{"formula": "orthorhombic V3GeS8", "sg": "Immm, no. 71", "xc": "hybrid DFT (HSE06)", "E_form [eV per atom]": -0.69}
{"formula": "Ir2BiSbP2", "sg": "P21", "xc": "WC", "remark": "doubtful: it includes the strain energy of another functional's geometry", "E_form [eV per atom]": -0.50}
{"formula": "triclinic TaNbAgCl12", "sg": "P1, no. 1", "xc": "HSE06+D3(BJ)", "E_form [eV per atom]": -1.20}
{"formula": "orthorhombic BaSrMgTe3", "sg": "Cmcm, no. 63", "xc": "DFT (r2SCAN)", "E_form [eV per atom]": -1.70}
{"formula": "tetragonal Ga5NAs4", "sg": "I-4, no. 82", "xc": "DFT-PBEsol", "E_form [eV per atom]": -0.28}
{"formula": "monoclinic K2AcScSe4", "sg": "P2/m, no. 10", "xc": "MACE-MPA-0 (machine-learned potential)", "E_form [eV per atom]": -1.68}
{"formula": "tetragonal LaRhAsO", "sg": "P4/nmm, no. 129", "xc": "DFT (r2SCAN)", "E_form [eV per atom]": -2.17}
{"formula": "trigonal Ta5TiCN5", "sg": "P3m1, no. 156", "xc": "r2SCAN+SOC", "E_form [eV per atom]": -1.21}
{"formula": "hexagonal ZrPtGe", "sg": "P-62m, no. 189", "xc": "MACE-MPA-0 (machine-learned potential)", "E_form [eV per atom]": -0.92}
{"formula": "rhombohedral aluminum selenide", "sg": "R-3c, no. 167", "xc": "rSCAN", "remark": "doubtful: it includes the strain energy of another functional's geometry", "E_form [eV per atom]": -0.93, "lab value": "Al2Se3 (phase not stated): formation enthalpy -135 kcal/mol (298 K)"}
{"formula": "tetragonal Ta2CrIr", "sg": "P4/mmm, no. 123", "xc": "RPA@r2SCAN", "E_form [eV per atom]": -0.33}
{"formula": "trigonal RuOF", "sg": "P3m1, no. 156", "xc": "rVV10", "E_form [eV per atom]": -1.13}
{"formula": "rhombohedral cesium hafnium bromide", "sg": "R-3m, no. 166", "xc": "DFT (r2SCAN)", "E_form [eV per atom]": -2.05, "lab value": "Cs2HfBr6 (Fm-3m): formation enthalpy -1793 kJ/mol (298 K)"}
{"formula": "tetragonal TaRuCu", "sg": "I4mm, no. 107", "xc": "DFT (r2SCAN)", "E_form [eV per atom]": -0.20}
{"formula": "tetragonal Ag2HgSnS4", "sg": "I-42m, no. 121", "xc": "PET-OMAD-S+D3(BJ) (machine-learned potential)", "E_form [eV per atom]": -0.28}
{"formula": "tetragonal silver aluminium selenide", "sg": "P42/m, no. 84", "xc": "DFT (LDA)", "E_form [eV per atom]": -0.47}
{"formula": "trigonal PbSi3Ge4", "sg": "P3m1, no. 156", "xc": "PET-OMat-S (machine-learned potential)", "E_form [eV per atom]": 0.16}
{"formula": "trigonal BaLaCu2Sb2", "sg": "P-3m1, no. 164", "xc": "hybrid DFT (HSE06)", "remark": "doubtful: it includes the strain energy of another functional's geometry", "E_form [eV per atom]": -0.91}
{"formula": "rhombohedral Cd4Zn3Te7", "sg": "R3m, no. 160", "xc": "DFT-PBEsol", "E_form [eV per atom]": -0.37}
{"formula": "orthorhombic TaCoSi", "sg": "Cmcm, no. 63", "xc": "MACE-MPA-0 (machine-learned potential)", "E_form [eV per atom]": -0.64}
{"formula": "tetragonal In2Al2AsSb3", "sg": "P-4m2, no. 115", "xc": "DFT (LDA)", "E_form [eV per atom]": -0.16}
{"formula": "monoclinic Zn2Cd2SSe2Te", "sg": "Cm, no. 8", "xc": "DFT (r2SCAN)", "E_form [eV per atom]": -0.73}
{"formula": "tetragonal SrPtGe3", "sg": "I4mm, no. 107", "xc": "hybrid DFT (HSE06)", "remark": "doubtful: it includes the strain energy of another functional's geometry", "E_form [eV per atom]": -0.66}
{"formula": "tetragonal Cs2AlH5", "sg": "P4/mmm, no. 123", "xc": "DFT (LDA)", "E_form [eV per atom]": -0.38}
{"formula": "La2CuZn", "sg": "R3m", "xc": "optPBE-vdW", "E_form [eV per atom]": -0.20}
{"formula": "tetragonal Nb2Ga", "sg": "I4/mmm, no. 139", "xc": "r2SCAN+SOC", "E_form [eV per atom]": -0.24}
{"formula": "TaRhIr2", "sg": "P4/mmm", "xc": "DFT (r2SCAN)", "E_form [eV per atom]": -0.72}
{"formula": "hexagonal ZrRu6P4", "sg": "P-6m2, no. 187", "xc": "AM05", "E_form [eV per atom]": -0.81}
{"formula": "NbVMo2", "sg": "Fm-3m", "xc": "hybrid DFT (HSE06)", "E_form [eV per atom]": -0.11}
{"formula": "tetragonal HfTi2Zn", "sg": "P4/mmm, no. 123", "xc": "DFT-PBEsol", "E_form [eV per atom]": -0.09}
{"formula": "tetragonal NaAgCdSnS4", "sg": "I-4, no. 82", "xc": "DFT (r2SCAN)", "E_form [eV per atom]": -0.71}
{"formula": "Mg4LaCd", "sg": "P4/mmm", "xc": "r2SCAN+rVV10", "E_form [eV per atom]": -0.09}